Simulation summary

Ge$_{7}$C (space group C2/m, #12), neutral $\mathrm{C_{i}}$, 32-atom simulation cell
functional: GFN1-xTB (tight binding)
density of states within about 0.4 eV of the Fermi level: 0.178 states/eV per atom

ScSn$_{3}$ (space group P6$_{3}$/mmc, #194), $\mathrm{Lu_{Sc}}$, 16.7% Lu substitution
functional: WC
density of states within about 0.4 eV of the Fermi level: 0.577 states/eV per atom

TaWN$_{2}$ (space group Pmm2, #25)
functional: PBEsol
density of states within about 0.4 eV of the Fermi level: 0.393 states/eV per atom

TiWCP (space group R3m, #160), $\mathrm{Cl_{P}}$, 1 of 7 replaced
functional: LDA
density of states within about 0.4 eV of the Fermi level: 0.476 states/eV per atom